Computed values

## AgGaSr2 in P4/mmm
GGA-PBEsol results
formation energy: -0.3 eV per atom

## Ag2CoF6Pd(110) in P-1, thickness t = 9.6 Å
HSEsol results
electron affinity χ: 5.6 eV

## InSb3SeTe5 in R3m
rVV10 results
density of states N(E) averaged over approximately EF ± 0.4 eV: 0.224 states/eV per atom

## C2N4SrZn in P2_1/m, S dopant on a N site (site 2 of 3), 1/16 substitution
GGA-PBEsol results
theoretical E_LUMO − E_HOMO: 0.501 eV